DFT results

DD-PBE0 on HSE06 geometries gives the (V_{O}–V_{O}) defect complex in corundum (aluminium oxide) (charge -1, spin 1/2, about Ci symmetry, nucleus: Al with 3 O at 1.88 to 2.06 Å, with the most spin, mean of 2 alike) a ²⁷Al quadrupolar coupling constant of -13.8 MHz and a Voronoi spin population of the atom of 0.188 electrons.